Pca2_1 ZrO2 (100) slab in vacuum (6 cation layers), polar along c, each face carrying 2 × 2 F in place of 2 O per 26 Å² by r2SCAN+rVV10 (remark: not checked against measurements) -> polar displacement at the film centre normalised to bulk, projected on the bulk polarisation direction 101 %, magnitude of the in-plane cation–anion polar displacement at the film center 0.293 angstrom, out-of-plane polar displacement of cations relative to anions at the film centre (magnitude) 0.000 angstrom
suspended 5-cation-layer-thick membrane cut parallel to the (110) plane of polar orthorhombic HfO2 (Pmn2_1), 3.4 × 5.1 × 3.8 Å cell setting, -1.5% equibiaxial strain, adsorbate-free by r2SCAN+rVV10 (remark: not checked against measurements) -> polar displacement at the film centre normalised to bulk, projected on the bulk polarisation direction 103 %, magnitude of the in-plane cation–anion polar displacement at the film center 0.298 angstrom, out-of-plane polar displacement of cations relative to anions at the film centre (magnitude) 0.000 angstrom
Pca2_1 Hf0.5Zr0.5O2 (111) slab in vacuum (2 cation layers), c-axis polarization, alternating hafnium and zirconium planes, H2O uptake of 4 per 45 Å² per side by r2SCAN+rVV10 (remark: not checked against measurements) -> polar displacement at the film centre normalised to bulk, projected on the bulk polarisation direction 73 %, magnitude of the in-plane cation–anion polar displacement at the film center 0.221 angstrom, mid-film polar displacement δ_z (cations relative to anions, z toward the positive face) 0.050 angstrom
free-standing wurtzite (P6_3mc) GaN(0001) slab with 6 cation layers, OH⁻/H⁺ adsorbed on the positive/negative polar surface, 3 of each per 2×2 supercell of area 35 Å² by r2SCAN+rVV10 (remark: not checked against measurements) -> polar displacement at the film centre normalised to bulk, projected on the bulk polarisation direction 101 %, magnitude of the in-plane cation–anion polar displacement at the film center 0.000 angstrom, mid-film polar displacement δ_z (cations relative to anions, z toward the positive face) 0.647 angstrom
free-standing wurtzite (P6_3mc) ZnO(10-10) slab with 3 cation layers, no adsorbates by r2SCAN+rVV10 (remark: not checked against measurements) -> polar displacement at the film centre normalised to bulk, projected on the bulk polarisation direction 110 %, magnitude of the in-plane cation–anion polar displacement at the film center 0.685 angstrom, out-of-plane polar displacement of cations relative to anions at the film centre (magnitude) 0.000 angstrom